formula & symmetry & method & result \\
\hline
Ba₃Sr₃Sb₄As₂ & P-62m & r²SCAN+rVV10 & mean Bader basin volume (Ba) 30.4 Å³; mean Bader basin volume (Sr) 23.1 Å³; mean Bader basin volume (Sb) 51.2 Å³; mean Bader basin volume (As) 44.0 Å³ \\
NbFe & Pm-3m & r²SCAN & magnetic moment 0.6 μB/atom \\
Rb₃CdBr₅ & I4/mcm & r²SCAN+rVV10 shifted to the HSE06 gap & refractive index at 589 nm (across c) 1.76; refractive index at 589 nm (along c) 1.77 \\
RbLaSnSe3 & P21/m & r²SCAN+rVV10 & field gradient Vzz (Rb) -2.85 ×10²¹ V/m²; field gradient's asymmetry (Rb) 0.29; quadrupole coupling size (Rb) 9.19 MHz; highest NQR line (Rb) 4.66 MHz; field gradient Vzz (La) 4.30 ×10²¹ V/m²; field gradient's asymmetry (La) 0.48 \\